formula  space group  method  C44 [GPa]  ν_H  polycrystalline longitudinal sound velocity [km/s]  transverse acoustic velocity v_T in polycrystalline form [km/s]  Debye temperature from elastic wave velocities [K]
Sc3Fe2Co6Ni  R-3m  PET-OMat-S (machine-learned potential)  43.77  0.328  5.327  2.695  379.2